Calculated properties

formula; space group; case; functional; remark; result
FeCoPt5; No. 160; -; PET-OMat-S (machine-learned potential); -; "G_VRH 76.40 GPa; Hill Young's modulus EH 202.3 GPa; elastic constant C11 333.0 GPa; elastic constant C12 137.4 GPa; elastic constant C13 120.5 GPa; elastic constant C33 306.1 GPa"
AgCu8; No. 139; -; PET-OMat-S (machine-learned potential); -; "G_VRH 40.93 GPa; Hill Young's modulus EH 111.4 GPa; elastic constant C11 194.9 GPa; elastic constant C12 84.55 GPa; elastic constant C13 123.3 GPa; elastic constant C33 150.8 GPa"
TiFe2Si; Fm-3m; on the lattice of TiFe2Ge; LDA; -; "G_VRH 141.8 GPa; Hill Young's modulus EH 350.5 GPa; elastic constant C11 430.8 GPa; elastic constant C12 116.2 GPa; elastic constant C44 132.3 GPa"
Mo4S2Te3Se3; No. 6; -; r2SCAN+rVV10; -; "G_VRH 34.11 GPa; Hill Young's modulus EH 82.70 GPa; Hill-averaged Poisson ratio 0.212"
CuInSn6; No. 148; -; SevenNet-l3i5 (machine-learned potential); doubtful: it relaxed to a cell whose proportions differ from the given one's by over 8%; "G_VRH 5.19 GPa; Hill Young's modulus EH 14.97 GPa; elastic constant C11 56.06 GPa; elastic constant C12 42.21 GPa; elastic constant C13 36.33 GPa; elastic constant C33 47.41 GPa"
C17H10N5O8S4; No. 2; -; rVV10; -; "G_VRH 6.18 GPa; Hill Young's modulus EH 16.51 GPa; Hill-averaged Poisson ratio 0.336"
Fe7Co3; No. 156; -; MEAM (force field); -; "G_VRH 58.81 GPa; Hill Young's modulus EH 159.8 GPa; elastic constant C11 263.2 GPa; elastic constant C12 158.4 GPa; elastic constant C13 132.5 GPa; elastic constant C33 323.0 GPa"
Cs2VCl5Br; No. 107; -; PET-OMat-S (machine-learned potential); -; "G_VRH 3.38 GPa; Hill Young's modulus EH 8.95 GPa; elastic constant C11 16.01 GPa; elastic constant C12 4.68 GPa; elastic constant C13 6.27 GPa; elastic constant C33 10.59 GPa"
ZnIr2Ge; No. 225; -; PET-OMat-S (machine-learned potential); -; "G_VRH 53.57 GPa; Hill Young's modulus EH 148.1 GPa; elastic constant C11 263.3 GPa; elastic constant C12 181.6 GPa; elastic constant C44 64.23 GPa; Hill-averaged Poisson ratio 0.382"
SrCaOsH6; No. 216; -; PBEsol; -; "G_VRH 36.24 GPa; Hill Young's modulus EH 90.01 GPa; elastic constant C11 117.8 GPa; elastic constant C12 28.32 GPa; elastic constant C44 31.46 GPa"
Hg2GePbP4; No. 82; -; SevenNet-0 (machine-learned potential); -; "G_VRH 15.18 GPa; Hill Young's modulus EH 41.68 GPa; elastic constant C11 69.22 GPa; elastic constant C12 46.72 GPa; elastic constant C13 47.16 GPa; elastic constant C33 73.28 GPa"
C6H4BCl3N2Te; No. 12; -; rVV10; -; "G_VRH 4.50 GPa; Hill Young's modulus EH 12.22 GPa; Hill-averaged Poisson ratio 0.358"
Sc2TeN; No. 123; -; PET-OMAD-S (machine-learned potential); -; "G_VRH 62.97 GPa; Hill Young's modulus EH 158.0 GPa; elastic constant C11 195.0 GPa; elastic constant C12 86.96 GPa; elastic constant C13 36.99 GPa; elastic constant C33 254.0 GPa"
Ti3IrCo2; No. 164; -; MACE-MPA-0 (machine-learned potential); -; "G_VRH 38.00 GPa; Hill Young's modulus EH 106.5 GPa; elastic constant C11 252.5 GPa; elastic constant C12 151.1 GPa; elastic constant C13 135.3 GPa; elastic constant C33 267.6 GPa"
Lu3Ru2Pt; No. 123; -; MACE-MPA-0 (machine-learned potential); -; "G_VRH 51.43 GPa; Hill Young's modulus EH 135.5 GPa; elastic constant C11 237.1 GPa; elastic constant C12 77.83 GPa; elastic constant C13 80.17 GPa; elastic constant C33 174.8 GPa"
SnCdGe2As4; No. 1; -; PET-OMat-S (machine-learned potential); -; "G_VRH 16.28 GPa; Hill Young's modulus EH 42.62 GPa; Hill-averaged Poisson ratio 0.309; vL (polycrystal) 3.354 km s⁻¹; polycrystalline transverse sound velocity 1.763 km s⁻¹; elastic Debye temperature θD 196.2 K"
TaCoSi; No. 216; -; PBEsol; -; "G_VRH 119.9 GPa; Hill Young's modulus EH 304.3 GPa; ΔE relative to Pnma 102.3 meV/atom; Hill-averaged Poisson ratio 0.269; vL (polycrystal) 6.077 km s⁻¹"
Na2GeN2; C2/m; -; PET-OMat-S+D3(BJ) (machine-learned potential); -; "G_VRH 19.59 GPa; Hill Young's modulus EH 50.92 GPa; Hill-averaged Poisson ratio 0.299; vL (polycrystal) 4.734 km s⁻¹; polycrystalline transverse sound velocity 2.534 km s⁻¹; elastic Debye temperature θD 334.7 K"
MgGeTeO6; P312; -; PBEsol; -; "G_VRH 72.32 GPa; Hill Young's modulus EH 183.2 GPa; elastic constant C11 306.7 GPa; elastic constant C12 128.7 GPa; elastic constant C13 58.24 GPa"
Nb2Co2Al; No. 71; -; SevenNet-0 (machine-learned potential); -; "G_VRH 33.99 GPa; Hill Young's modulus EH 96.10 GPa; Hill-averaged Poisson ratio 0.414; vL (polycrystal) 5.566 km s⁻¹; polycrystalline transverse sound velocity 2.137 km s⁻¹; elastic Debye temperature θD 294.2 K"
V7Ru; No. 139; -; MACE-MPA-0 (machine-learned potential); -; "G_VRH 66.80 GPa; Hill Young's modulus EH 181.6 GPa; elastic constant C11 300.9 GPa; elastic constant C12 198.2 GPa; elastic constant C13 150.2 GPa; elastic constant C33 337.5 GPa"
Pb3Te2Br2; C2/m; -; PBEsol; -; "G_VRH 8.65 GPa; Hill Young's modulus EH 21.62 GPa; Hill-averaged Poisson ratio 0.250; vL (polycrystal) 1.960 km s⁻¹; polycrystalline transverse sound velocity 1.132 km s⁻¹"
CrNi2Te4; No. 12; -; MACE-MPA-0 (machine-learned potential); -; "G_VRH 31.81 GPa; Hill Young's modulus EH 80.56 GPa; Hill-averaged Poisson ratio 0.266; vL (polycrystal) 3.662 km s⁻¹; polycrystalline transverse sound velocity 2.067 km s⁻¹; elastic Debye temperature θD 245.6 K"
Sc4CoPd2Zn; No. 166; -; MACE-MPA-0 (machine-learned potential); -; "G_VRH 36.06 GPa; Hill Young's modulus EH 95.37 GPa; elastic constant C11 136.9 GPa; elastic constant C12 71.77 GPa; elastic constant C13 58.97 GPa; elastic constant C33 151.7 GPa"